Simulation summary

* CoNiSi$_2$ in #4, biaxial ε$_∥$ = +2.4%, (010) plane: PBEsol atomic volume 11 Å^3/atom
* In$_3$AlAs$_4$ in #1: LDA atomic volume 26 Å^3/atom